Computed values

KYHfTiO₆ (F-43m); HSE06 hybrid DFT; volume 12.5 Å³/atom
Ba₆Zn₂HgIn₃ intermetallic (Immm); WC; calculated band gap 0.00 eV
Y4HfSi3O14 (R-3m); DFT (PBEsol); volume 10.8 Å³/atom
ordered Zn₀.₈₇₅Hg₀.₁₂₅Se₀.₈₇₅Te₀.₁₂₅ (P3m1); PET-OMat-S (machine-learned potential) (remark: without LO-TO splitting); highest zone-center phonon 223 cm-1
copper thiochromite (CuCr₂S₄) (I4₁/amd), (001) biaxial strain, ε = -1%; DFT (PBEsol); strain normal to the (001) plane 0.975 %
GdSH (P4/nmm), at p = 6 GPa; r²SCAN+SOC; largest spin moment on one atom 6.734 μB; largest orbital moment on one atom, in size 0.006 μB
HfW2TaC4 (C2/m); MACE-MPA-0 (machine-learned potential); shear modulus (Hill average) 160.1 GPa; Young's modulus (Hill average) 415.8 GPa; Poisson's ratio (Hill average) 0.298; longitudinal speed of sound in a polycrystal 6.180 km/s; transverse speed of sound in a polycrystal 3.312 km/s; elastic Debye temperature 494.8 K
MgCo₂ intermetallic (Fd-3m); r2SCAN meta-GGA; density of states within about 0.2 eV of the Fermi level 0.772 states/eV per atom; spin polarisation near the Fermi level -62.50 %; shear modulus (Hill average) 60.68 GPa; Young's modulus (Hill average) 157.2 GPa; elastic constant C11 190.6 GPa; elastic constant C12 96.25 GPa
ZGP (ZnGeP₂) (Aem2); r2SCAN meta-GGA; onset of strong absorption (10 per μm) 2.177 eV; reflectance at 589 nm 36.11 %; refractive index at 589 nm 3.967; extinction coefficient at 589 nm 0.407; refractive index at 193 nm 1.748; extinction coefficient at 193 nm 2.641 [experiment: ZnGeP2 (chalcopyrite, I-42d): refractive index 3.09]
C₁₀H₂₄P₂O₄ (C2/m), -2% [001] uniaxial strain; rVV10; calculated smallest direct gap 3.281 eV
TaNi intermetallic (Pnma); DFT-LDA; density of states within about 0.2 eV of the Fermi level 0.828 states/eV per atom
Cr₃Mn intermetallic (Cmcm), in the unit cell of Cr₃Ru; DFT (PBEsol); mean distance to the nearest neighbour 2.472 Å; mean distance from the Mn site to its 14 nearest neighbours 2.652 Å
ZrTeBrI (R3m); rev-vdW-DF2; electron effective mass 1.12 m_e
CoNiRu₆ intermetallic (Cmmm); PET-OMat-S (machine-learned potential) (remark: without LO-TO splitting); highest zone-center phonon 241 cm-1
Hf2ZrMoO8 (P-42m); MACE-MPA-0 (machine-learned potential); volume 11.3 Å³/atom
Sc₄S₃ (scandium sulfide) (Cmmm), (001) biaxial strain, ε = -3%; DFT (PBEsol); volume 17.8 Å³/atom